DFT results

At the harmonic transition-state theory on RPBE//rev-vdW-DF2 level, the reaction CF3C(O)CO* → CF3CO* + CO* on Ir(100) shows a log10 of the forward rate constant in s⁻¹ (200 °C) of 13.0, a log10 of the forward rate constant in s⁻¹ (300 °C) of 13.1, a log10 of the forward rate constant in s⁻¹ (400 °C) of 13.1 and a log10 of the backward rate constant in s⁻¹ (300 °C, per site at unit coverages) of -3.0.
At the harmonic transition-state theory on RPBE//rev-vdW-DF2 level, the reaction Ru(Me-amd)2(CO)2* → Ru(Me-amd)2(CO)* + CO* on Ru(0001) precovered with 7.5 O per nm² (1.59 nm² cell, Me-amd: N,N'-dimethylacetamidinate) (remark: the barrier may be far too high, as the path may not begin at the reactant's lowest pose; may be too fast, as any rise to the separated fragments isn't counted; the reactant is unbound in this method, so this means little) shows a log10 of the forward rate constant in s⁻¹ (200 °C) of 5.3, a log10 of the forward rate constant in s⁻¹ (300 °C) of 6.7 and a log10 of the forward rate constant in s⁻¹ (400 °C) of 7.7.
According to harmonic transition-state theory on optB88-vdW//rev-vdW-DF2, the reaction Ru(tmm)(CO)3* → Ru(CO)3* + tmm* on Al-terminated RuAl(100) precovered with 5.0 C2H5 per nm² (1.61 nm² cell, tmm: trimethylenemethane) (remark: the same calculation in rev-vdW-DF2 missed its lab check on clean surfaces' barriers; DFT didn't follow the whole path; may be too fast, as any rise to the separated fragments isn't counted) has a log10 of the forward rate constant in s⁻¹ (200 °C) of -6.7, a log10 of the forward rate constant in s⁻¹ (300 °C) of -3.7, a log10 of the forward rate constant in s⁻¹ (400 °C) of -1.6 and a log10 of the reaction probability per collision from the gas (300 °C, if the layer doesn't block it) of -16.5.
According to harmonic transition-state theory on optB88-vdW//rev-vdW-DF2, the reaction TiF4* → TiF3* + F* on Si-terminated C54-TiSi2(111) precovered with 8.8 CH3 per nm² (1.36 nm² cell) (remark: the same calculation in rev-vdW-DF2 missed its lab check on clean surfaces' barriers; the surface itself rearranges; the layer rearranges into a higher form than its reference, and a lower one may exist; may include a further rebuilding of the surface; DFT didn't follow the whole path; may be too fast, as any rise to the separated fragments isn't counted) has a log10 of the forward rate constant in s⁻¹ (200 °C) of -4.6, a log10 of the forward rate constant in s⁻¹ (300 °C) of -1.9, a log10 of the forward rate constant in s⁻¹ (400 °C) of -0.1 and a log10 of the reaction probability per collision from the gas (300 °C, if the layer doesn't block it) of -13.5.
At the harmonic transition-state theory on r2SCAN+rVV10//rev-vdW-DF2 level, the reaction Mo(C6H6)* → Mo(cyclo[CCHCHCHCHCH])* + H* on Mo(321) (remark: the same calculation in rev-vdW-DF2 missed its lab check on barriers; an adsorbate's ring lies on the surface, and has nearly left its metal; the barrier may be too low, as DFT didn't follow the whole path) shows a log10 of the forward rate constant in s⁻¹ (200 °C) of 5.8, a log10 of the forward rate constant in s⁻¹ (300 °C) of 7.1, a log10 of the forward rate constant in s⁻¹ (400 °C) of 8.0 and a log10 of the backward rate constant in s⁻¹ (300 °C, per site at unit coverages) of 2.2.
At the harmonic transition-state theory on optB88-vdW//rev-vdW-DF2 level, the reaction Zr(CH3)I3* + H* → ZrI3* + CH4* on Al-terminated D023-ZrAl3(110) (remark: the same calculation in rev-vdW-DF2 missed its lab check on barriers) shows a log10 of the forward rate constant in s⁻¹ (200 °C, per site at unit coverages) of 3.4, a log10 of the forward rate constant in s⁻¹ (300 °C, per site at unit coverages) of 5.2, a log10 of the forward rate constant in s⁻¹ (400 °C, per site at unit coverages) of 6.4 and a log10 of the backward rate constant in s⁻¹ (300 °C, per site at unit coverages) of 3.9.
At the harmonic transition-state theory on optB88-vdW//rev-vdW-DF2 level, the reaction Rh(MeCp)(chd)* → Rh(cyclo[C(CH2)CHCHCHCH])(chd)* + H* on Rh(111) precovered with 10.2 H per nm² (1.57 nm² cell, chd: 1,3-cyclohexadiene) (remark: the same calculation in rev-vdW-DF2 missed its lab check on clean surfaces' barriers; may be too fast, as any rise to the separated fragments isn't counted) shows a log10 of the forward rate constant in s⁻¹ (200 °C) of 8.1, a log10 of the forward rate constant in s⁻¹ (300 °C) of 8.9 and a log10 of the forward rate constant in s⁻¹ (400 °C) of 9.5.
At the harmonic transition-state theory on optB88-vdW//rev-vdW-DF2 level, the reaction Al(CH3)2Cl2* → Al(CH3)Cl2* + CH3* on Al/Cu-terminated θ-CuAl2(101) (remark: the same calculation in rev-vdW-DF2 missed its lab check on barriers; DFT didn't follow the whole path) shows a log10 of the forward rate constant in s⁻¹ (200 °C) of 4.0, a log10 of the forward rate constant in s⁻¹ (300 °C) of 5.4, a log10 of the forward rate constant in s⁻¹ (400 °C) of 6.4 and a log10 of the backward rate constant in s⁻¹ (300 °C, per site at unit coverages) of 2.7.
At the harmonic transition-state theory on RPBE//rev-vdW-DF2 level, CH2N* dissociation to HCN* + H* on the CoSi2(110) surface exposing both Co and Si shows a log10 of the forward rate constant in s⁻¹ (200 °C) of 1.7, a log10 of the forward rate constant in s⁻¹ (300 °C) of 3.7, a log10 of the forward rate constant in s⁻¹ (400 °C) of 5.0 and a log10 of the backward rate constant in s⁻¹ (300 °C, per site at unit coverages) of 8.2.
At the harmonic transition-state theory on optB88-vdW//rev-vdW-DF2 level, the reaction Ni(EtCp)2* → Ni(cyclo[C(CHCH3)CHCHCHCH])(EtCp)* + H* on Ni/Si-terminated NiSi(111) precovered with 2.6 N(CH3)2 per nm² (1.54 nm² cell) (remark: the same calculation in rev-vdW-DF2 missed its lab check on clean surfaces' barriers; may be too fast, as any rise to the separated fragments isn't counted) shows a log10 of the forward rate constant in s⁻¹ (200 °C) of 3.3, a log10 of the forward rate constant in s⁻¹ (300 °C) of 5.1 and a log10 of the forward rate constant in s⁻¹ (400 °C) of 6.4.
At the harmonic transition-state theory on rev-vdW-DF2 level, SiHCl3(ads) → SiHCl2(ads) + Cl(ads) on Si-terminated PtSi(011), axes b < a < c, at an Si precoverage of 15.8 nm⁻² (1.58 nm² cell) (remark: this method missed its lab check on clean surfaces' barriers; the search may have missed a lower arrangement of the layer; the saddle is mainly another motion than the bond's breaking) shows a log10 of the forward rate constant in s⁻¹ (200 °C) of 7.2, a log10 of the forward rate constant in s⁻¹ (300 °C) of 8.1, a log10 of the forward rate constant in s⁻¹ (400 °C) of 8.7 and a log10 of the reaction probability per collision from the gas (300 °C) of -4.3.
According to harmonic transition-state theory on rev-vdW-DF2, MoO2Br2* + Si* → MoO2Br* + SiBr* at the Si-terminated (112) facet of tetragonal MoSi2 with 16.9 Si per nm² already preadsorbed (1.24 nm² cell) (remark: this method missed its lab check on clean surfaces' barriers; the surface itself rearranges; the layer rearranges into a lower form than its reference; the layer has a lower arrangement that the search missed; may be too fast, as any rise to the separated fragments isn't counted) has a log10 of the forward rate constant in s⁻¹ (200 °C, per site at unit coverages) of 5.1, a log10 of the forward rate constant in s⁻¹ (300 °C, per site at unit coverages) of 6.2 and a log10 of the forward rate constant in s⁻¹ (400 °C, per site at unit coverages) of 7.0.